{"formula": "stack of two SnO monolayers", "xc": "r2SCAN+rVV10", "remark": "this method failed a lab check: normal stiffness", "normal stiffness [GPa/nm]": 84.5}
{"formula": "AlAs(001) contacted by HfSi", "xc": "r2SCAN", "interface energy [J/m²]": 1.17}